{"compound": "YPt₅Pd₂", "space_group": "Pbam, orthorhombic", "system": "point defect Ni_Pd, 1-in-8 replacement", "method": "r2SCAN", "substitution energy E_sub [eV]": 0.26}
{"compound": "YScAs(1 0 1) surface", "space_group": "P4/nmm, tetragonal", "system": "slab thickness = 7.2 Å", "method": "PBEsol", "workfunction [eV]": 2.63}
{"compound": "Ba₂TlNbO₆", "space_group": "C2/m, monoclinic", "system": "point defect Cl_O (4-fold site), 1-in-24 replacement", "method": "r2SCAN", "a-axis lattice constant [Å]": 10.41, "lattice parameter b [Å]": 6.116, "unit-cell edge length c [Å]": 6.102, "average distance from the dopant site to its nearest neighbor [Å]": 2.568, "ΔV/V (per-atom volumes) [%]": 4.555}
{"compound": "Ta₂Se", "space_group": "P4/nmm, tetragonal", "system": "point defect Pb_Ta (13-fold site), 1-in-16 replacement", "method": "r2SCAN+rVV10", "a-axis lattice constant [Å]": 3.414, "unit-cell edge length c [Å]": 10.01, "average distance from the dopant site to its 13 nearest neighbors [Å]": 3.070, "ΔV/V (per-atom volumes) [%]": 3.075}
{"compound": "Al₃B₄N₆As", "space_group": "R3m, rhombohedral", "system": "point defect P_N (site 1 of 6), dopant: P, 4.17%", "method": "HSE06", "mean density of states in a window of roughly ±0.4 eV centred on EF [states/eV per atom]": 0.033}
{"compound": "SrRuFeGe₂", "space_group": "I4̄m2, tetragonal", "system": "point defect Ga_Ge, dopant: Ga, 10%", "method": "PBEsol", "mean density of states in a window of roughly ±0.4 eV centred on EF [states/eV per atom]": 0.746, "spin polarization P close to the Fermi level [%]": -45.07, "total spin moment per cell [μ_B]": 8.861, "largest local magnetic moment (spin contribution) [μ_B]": 1.971}
{"compound": "ordered RhGa₀.₂₅Al₀.₇₅", "space_group": "P4/mmm, tetragonal", "system": "point defect Au_Rh, 1-in-16 replacement", "method": "r2SCAN+SOC", "mean density of states in a window of roughly ±0.4 eV centred on EF [states/eV per atom]": 0.425}
{"compound": "Heusler Co₂MnGa", "space_group": "Fm3̄m, cubic", "measured": "ordered moment 3 μB (L21, for Mn)", "method": "r2SCAN+rVV10", "mean density of states in a window of roughly ±0.4 eV centred on EF [states/eV per atom]": 0.763, "spin polarization P close to the Fermi level [%]": 11.40, "largest local magnetic moment (spin contribution) [μ_B]": 2.974}
{"compound": "HfNiSi2", "space_group": "P4/nmm", "system": "(100) surface, 14.6 Å film", "method": "HSE06", "computed band-gap energy [eV]": 0.00}
{"compound": "AlBAs₂(112̄0) surface", "space_group": "R3m, rhombohedral", "system": "slab thickness = 3.7 Å", "method": "r2SCAN", "surface energy γ [J/m2]": 0.50}
{"compound": "Hf₂CN₄", "space_group": "P3̄m1, trigonal", "method": "r2SCAN", "a-axis lattice constant [Å]": 3.515, "unit-cell edge length c [Å]": 8.040}
{"compound": "SbVS₄", "space_group": "C2/m, monoclinic", "system": "atomically thin sheet, 1L", "method": "r2SCAN+rVV10", "computed band-gap energy [eV]": 0.00}
{"compound": "Pt₄S₄SeTe₃", "space_group": "Cm, monoclinic", "system": "point defect P_S (site 1 of 3), 1-in-12 replacement", "method": "vdW-DF3-opt1", "remark": "doubtful: it includes the strain energy of another functional's geometry", "substitution energy E_sub [eV]": 0.24}
{"compound": "CrNi₅Zn₄(1 1 0) surface", "space_group": "P4/mmm, tetragonal", "system": "slab thickness = 3.6 Å", "method": "HSE06", "mean density of states in a window of roughly ±0.2 eV centred on EF [states/eV per atom]": 0.479}
{"compound": "Ti₃TaCoAl₅(1 1 0) surface", "space_group": "P4mm, tetragonal", "system": "slab thickness = 5.9 Å", "method": "HSE06", "remark": "doubtful: it includes the strain energy of another functional's geometry", "surface energy γ [J/m2]": 2.05}
{"compound": "Ni5GeAs2", "space_group": "Immm", "method": "PBEsol", "formation energy per atom [eV/atom]": -0.30}
{"compound": "SrNi₄P₂", "space_group": "Cmmm, orthorhombic", "method": "PET-OMat-S (machine-learned potential)", "modulus of rigidity (Hill average) [GPa]": 37.06, "Young's modulus E in the Hill approximation [GPa]": 97.19, "isotropic Poisson ratio (VRH)": 0.311, "polycrystalline longitudinal sound velocity [km s⁻¹]": 4.728, "aggregate shear-wave velocity VS [km s⁻¹]": 2.474, "θD from elastic constants [K]": 333.7}
{"compound": "UMoN4", "space_group": "P4/mmm", "method": "PBEsol+SOC", "V/N [Å3/atom]": 10.7}
{"compound": "TiTaB3", "space_group": "Cmcm", "system": "(001) surface, 9.2 Å film", "method": "HSE03", "remark": "doubtful: it includes the strain energy of another functional's geometry", "surface energy γ [J/m2]": 3.96}
{"compound": "VFeSb", "space_group": "P6₃/mmc, hexagonal", "method": "MACE-MPA-0 (machine-learned potential)", "V/N [Å3/atom]": 14.7}
{"compound": "ordered Rb₀.₅Li₀.₅Br(0 0 1) surface", "space_group": "Immm, orthorhombic", "system": "slab thickness = 7.7 Å", "method": "HSE12s", "valence band maximum below the vacuum level [eV]": 7.04}
{"compound": "Sr₂NiGe", "space_group": "R3m, rhombohedral", "method": "LDA", "remark": "doubtful: it includes the strain energy of another functional's geometry", "formation energy per atom [eV/atom]": -0.42}
{"compound": "Rb3OI", "space_group": "P63/mmc", "system": "(11-20) surface, 7.7 Å film", "method": "r2SCAN+D4", "E_vac − E_CBM [eV]": 0.81}
{"compound": "AgAuPdSn(1 1 0) surface", "space_group": "F4̄3m, cubic", "system": "slab thickness = 4.6 Å", "method": "HSE06", "computed band-gap energy [eV]": 0.00}
{"compound": "Fe₂Pd₈Ag(1 0 0) surface", "space_group": "C2/m, monoclinic", "system": "slab thickness = 19.8 Å", "method": "EAM (force field)", "surface energy γ [J/m2]": 1.87}
{"compound": "MgAl₂Se₂S₂", "space_group": "C2, monoclinic", "method": "PET-OMat-S+D3(BJ) (machine-learned potential)", "aggregate shear-wave velocity VS [km s⁻¹]": 2.608, "θD from elastic constants [K]": 305.8}
{"compound": "Ga₅AlP₆", "space_group": "Pmm2, orthorhombic", "system": "point defect Si_P (site 1 of 4), 1-in-12 replacement", "method": "LDA", "remark": "doubtful: it includes the strain energy of another functional's geometry", "substitution energy E_sub [eV]": 2.16}
{"compound": "Ba2Pd3AgIn4", "space_group": "C222", "system": "neutral Pd vacancy (4-fold site), 30-atom cell", "method": "PBEsol", "mean density of states in a window of roughly ±0.4 eV centred on EF [states/eV per atom]": 0.623}
{"compound": "MgHf₅Ir₆(0 0 1) surface", "space_group": "Immm, orthorhombic", "system": "slab thickness = 19.6 Å", "method": "HSEsol", "workfunction [eV]": 4.61}
{"compound": "BiGaO₃", "space_group": "P2₁/c, monoclinic", "method": "r2SCANh", "computed largest energy gap near the Fermi level [eV]": 4.255, "computed energy gap between occupied and unoccupied states [eV]": 4.255}
{"compound": "Zr₂AuGe₂(1 0 0) surface", "space_group": "P4/mbm, tetragonal", "system": "slab thickness = 13.6 Å", "method": "LDA", "workfunction [eV]": 3.76}
{"compound": "AuGaSe₂(1 0 0) surface", "space_group": "Pna2₁, orthorhombic", "system": "slab thickness = 10.1 Å", "method": "HSE06", "computed smallest valence-to-conduction band gap at the same k-point [eV]": 1.419}